Calculated properties

film of MgI2(0001) on Te(10-10) by r2SCAN+rVV10 → work of separation W_sep 0.201 J/m², shortest nearest-neighbour distance across the interface 3.78 Å, interfacial dipole shift -0.135 eV